Sr2CaAu2 in No. 127, neutral Sr vacancy, 40-atom host supercell
functional: HSE06
density of states N(E) averaged over approximately EF ± 0.4 eV: 0.496 states/eV per atom

Tl5Te3 in No. 140, neutral Tl vacancy (6-fold site), 32-atom cell, Tl-rich growth conditions
functional: r2SCAN
formation enthalpy: 1.3 eV